According to AM05, cubic perovskite lead titanate (Pmmm initial structure) (remark: doubtful: it includes the strain energy of another functional's geometry) has an E − E(Pm$\bar{3}$m) of -0.01 meV/atom.
At the SevenNet-l3i5 (machine-learned potential) level, rhombohedral PbZrO3 [R3m] shows an E − E(Pm$\bar{3}$m) of -55.94 meV/atom.